DFT results

(101)-oriented alpha-cristobalite SiO2 with 4.9 Q3 Si-OH surface sites per nm², band of the O-H stretch of weakly hydrogen-bonded OH bonded to Si (the lower in wavenumber of 2 such; 3 modes per cell) at the reacting site before the step O-H* + Hf(OiPr)4 → O-Hf(OiPr)3* + iPrOH, in-plane cell area of 1.6 nm² | GGA-PBEsol (remark: such values missed their lab check in r2SCAN+rVV10) | harmonic freq. (intensity-weighted avg.): 3490 cm-1